Simulation summary

* (Y_Hf, V_O) defect pair at the 180° domain wall parallel to (100) in the polar orthorhombic Pca2₁ phase of Hf0.5Zr0.5O2, tetragonal distortion pattern reversed, polar layers aligned, cation layers alternating along c, charge state +1, defect pair at (0, 0, 0) and (0.25, -0.25, -0.25) in the nonpolar parent cell, 3-fold coordinated O site, wall area 51 Å² per pair: HSE06 on r²SCAN+rVV10 geometries (remark: not checked against measurements; the defect changes its form as the wall passes; a layer can be half reversed, so the wall's places are only nominal; a lower state, in which the wall leaves or distant rows reverse, isn't counted; the wall slides freely from some places; the wall is held partway through a step, so it depends on the defects' spacing; uncorrected for its images' field, which can attract the wall) defect binding energy at the domain wall, where positive values favor binding 1.014 eV
* 4H-SiC, gadolinium-on-carbon substitution, 2a site, CN = 4 (Si), d_avg = 1.89 Å: HSE06 (remark: a further charge may be stable; a charge may not be stable; not checked against measurements) highest stable charge state 5 e
* InGaZnO4 in the amorphous phase, Ga atom (with a share of the trapped electrons; neighbours O at 1.89, 1.89 and 2.02 Å; nearest metal Zn at 2.38 Å; 1.96 Å from the defect) at an O vacancy (charge 0; the missing O was bonded to 1 In, 1 Ga and 2 Zn; nearest metals Zn at 1.5 Å, Ga at 2.0 Å, Zn at 2.3 Å, In at 2.9 Å and Ga at 3.3 Å): r2SCAN (remark: not checked against measurements; a learned potential made the glass; with the core hole its sign may differ) initial-state gallium 1s core-electron binding energy minus its mean value in the film without defects -0.18 eV, Ga 1s BE shift (initial state only, same atom, defective minus pristine) -0.07 eV
* gas-phase reaction BMe3(NHMe2) → BMe3 + HNMe2: ωB97M(2)//PBE0-D3(BJ) (remark: this method missed its lab check) bond dissociation enthalpy (BDE) at 298 K 82.1 kJ/mol
* attack by H2O2, with retention of its O–O bond, that ruptures the Si–O bond of a Si(OSiH3)3-OH cluster representing SiO2 in aqueous medium, explicit solvation by 3 further H2O, 1 mol dm⁻³ etchant, by an associative mechanism: ωB97M-V/SMD//B3LYP-D4 (remark: this method missed its lab check) complexation free energy at 25 °C (reactant complex minus separated reactants) 24.5 kJ/mol, G(TS1) − ΣG(isolated reactants) at 25 °C (Si–O bond formation and 3 H transfers) 87.9 kJ/mol, Gibbs free energy of the intermediate (adduct) relative to the separated reactants at 25 °C 70.5 kJ/mol, G_rel(TS2) at 25 °C (Si–O bond rupture, isolated reactants = 0) 74.1 kJ/mol, G_rel of the product complex (25 °C, reference: infinitely separated reactants) 40.9 kJ/mol
* pair of neutral Cl and Ta atoms in vacuum, lowest-energy spin-unrestricted solution found: scalar-relativistic Hartree-Fock (remark: unlike r2SCAN's) net unpaired electron count at an internuclear distance of 0.4 Å 2, net unpaired electron count at an internuclear distance of 0.6 Å 2, net unpaired electron count at an internuclear distance of 0.8 Å 2, net unpaired electron count at an internuclear distance of 0.9 Å 2, net unpaired electron count at an internuclear distance of 1 Å 2, net unpaired electron count at an internuclear distance of 1.1 Å 6
* Si(111) surface with H termination, reaction BH3(g) + H* → BH2* + H2(g) (exchange with a surface group; the two bonds swap partners) at a surface Si atom, cell cross-section 1.15 nm² parallel to the surface: ωB97M-V//r²SCAN+rVV10 with a CCSD(T) cluster correction (remark: not checked against measurements) pre-reaction adsorption energy, negative when bound -0.56 eV, energy of reaction between isolated reactants and isolated products 0.10 eV
* monoclinic HfO2 in P2_1/c, boron in an interstitial position, lowest-energy structure taken separately for each charge: r2SCAN (remark: not checked against measurements) E(+/-) - E_VBM 4.04 eV, pressure coefficient of the (+1/-1) charge transition level with respect to the valence band edge -2 meV/GPa, ∂(E_CBM − ε(+1/-1))/∂P 7 meV/GPa
* bare TiN(100) slab, reaction [C2H6N]* + Ru(PhEt)(Et-chd) → [C2H6N]Ru(PhEt)* + Et-chd (Ru(PhEt)(Et-chd) = (1-ethyl-1,4-cyclohexadiene)(ethylbenzene)ruthenium) at a full inhibitor layer of bis(dimethylamino)dimethylsilane (bound by SiMe2(NMe2)2 → SiC4H12N* + C2H6N*; 1.1 per nm²), at a gas pressure of 10 Pa, in a 1.78 nm² simulation cell: transition-state theory on r²SCAN+rVV10 (remark: not checked against measurements; from a constrained structure, not a true saddle; its electronic state is in doubt; with estimated vibrations) log10(ν / s⁻¹) of the reaction out of the adsorbed state at 250 °C 13.9, log10(k/s⁻¹) from the adsorbed state at 250 °C -14.9
* monoclinic ZrO2 in P2_1/c, antimony-on-zirconium substitution, charge 0, spin 1/2, about C1 symmetry, nucleus: O with 1 Sb at 2.01 Å and 2 Zr at 2.07 to 2.17 Å, 2.01 Å from the atom with the most spin: DD-PBE0 on HSE06 geometries (remark: this charge is never the stable one) ¹⁷O Fermi contact term -45.2 MHz, anisotropic part b of the ¹⁷O hyperfine interaction (A∥ = a_iso + 2b) -12.5 MHz, electric quadrupole interaction constant eQV_zz/h of O-17 -3.89 MHz, spin-up minus spin-down electron count in the atom's Voronoi cell 0.073 electrons
* the aqueous equilibrium [Ni(NH2OH)(H2O)5]²⁺ + NH2OH ⇌ [Ni(NH2OH)2(H2O)4]²⁺ + H2O, ligand, in any protonation state: hydroxylamine: r²SCAN-D4/SMD//B3LYP-D4 with no outer waters (remark: the same calculation in ωB97M-V/SMD missed its lab check; the method's mean absolute error on like measurements is 8.8 log units) binding constant expressed as log10 K at 25 °C 3.2
* CH3NHCHCH2* on Ru(0001): detailed balance with unit sticking on r²SCAN+rVV10//rev-vdW-DF2 (remark: the same calculation in rev-vdW-DF2 missed its lab check on binding energies) log10(kd/s⁻¹) for desorption at 200 °C -6.9, log10(kd/s⁻¹) for desorption at 300 °C -2.5, log10(kd/s⁻¹) for desorption at 400 °C 0.6
* clean W(110), reaction Mo(CO)6 → Mo(CO)5* + CO* at a full inhibitor layer of 1,2,4-triazole (bound by triazole → C2H3N3*; 2.7 per nm²), at a gas pressure of 10 Pa, in a 1.48 nm² simulation cell: transition-state theory on rev-vdW-DF2//r²SCAN+rVV10 (remark: not checked against measurements; an unconfirmed saddle; with estimated vibrations) log10(k/s⁻¹) from the adsorbed state at 250 °C 13.0
* monoclinic As2Se3, zinc in an interstitial position: r²SCAN+rVV10 with HSE06 band edges (remark: a lower state may be missing; such peaks were too low in GaN) PL band maximum ħω_max for radiative capture of a VBM hole in charge state 0 0.67 eV
* gaseous WS2⁻, quartet, anion of: tungsten disulfide: B2GP-PLYP-D3(BJ)//ωB97X-D3(BJ) (remark: the doublet is spin-contaminated, so the true gap may differ much) electronic spin-state splitting E_doublet − E_quartet 0.24 eV
* wurtzite AlN with Lu on 8.33% of the cation sites, (0001) film at +2% biaxial strain, one quasi-random Al44Lu4N48 cell: r2SCAN (remark: the same calculation in HSE06 missed its lab check) computed energy band gap (counting any defect levels) 4.14 eV
* phosphosilicate glass with one P to eight Si (modelled as Si32P4O74), one HF molecule, at one cell's lowest site, centred 2.23 Å from the nearest atom of the undisturbed glass, closest contact H to O 1.48 Å: PBE0-D3(BJ) on r²SCAN+rVV10 geometries (remark: not checked against measurements; the glass is a bond-switching model) E_sol (vs. free gas, < 0 if bound) -0.61 eV
* interfacial Zr in the Ru(0001)/β-Si3N4(0001) coincidence-lattice supercell, site of lowest segregation energy, one solute atom per 1.58 nm², near-coincidence match of 25:3 surface cells, in-plane rotation 30°, misfit accommodated by straining Si3N4 2.6% and 2.6%: r2SCAN (remark: an idealized interface, with no sites tried inside the Si3N4) closest Zr-N separation at the solute atom 2.24 Å, closest Zr-Ru separation at the solute atom 2.62 Å, closest Zr-Si separation at the solute atom 2.76 Å, Bader partial charge of the Zr impurity atom 1.95 e, Voronoi volume of the Zr solute 14.3 Å^3
* transfer of one hydrogen atom from adsorbed Mo(NH3)(CO) to the Mo/N-terminated β-Mo2N(001) surface to leave adsorbed Mo(NH2)(CO): rev-vdW-DF2 (remark: this method missed its lab check) energy barrier for the surface reaction from the adsorbed initial state 0.90 eV
* gaseous (CF3CO)2O⁺, doublet, cation of: trifluoroacetic anhydride: ωB97X-D3(BJ) highest Hirshfeld atomic spin density on any F atom 0.01, minimum Hirshfeld spin population on any C atom 0.00, highest Hirshfeld atomic spin density on any C atom 0.04, minimum Hirshfeld spin population on any O atom 0.03, highest Hirshfeld atomic spin density on any O atom 0.42
* polar o-Hf0.5Zr0.5O2 with 3.12% of the cations replaced by Sr and 1.56% of the O sites left vacant as compensation, (111) thin film under +2% biaxial strain, one quasirandom Zr16Hf15SrO63 supercell: PBEsol (remark: not checked against measurements) unit-cell dimension a 5.295 Å, b 5.083 Å, lattice constant c 5.111 Å
* Mo(110)-(2×1) with 0.5 ML of O in threefold hollow sites, reacted MoCl5 (split into Cl4Mo (on Mo and O) and Cl (on Mo)), 0.89 nm⁻² coverage: r²SCAN on r²SCAN+rVV10 geometries (remark: other products may be lower) work function after adsorption 5.85 eV
* monoclinic (P21/c) ZrO2 with Gd on 12.5% of the cation sites and compensating vacancies on 3.12% of the O sites, clamped to the polar phase's (001) plane at 0% biaxial strain, in its own lowest orientation, one quasi-random Zr28Gd4O62 cell: HSE06 on r²SCAN+rVV10 geometries (remark: not checked against measurements; 4f levels left out) computed energy band gap (counting any defect levels) 5.12 eV
* gaseous RhFCl, name: chlorofluororhodium: ωB97M-V without VV10//ωB97X-D3(BJ) permanent dipole moment 0.35 D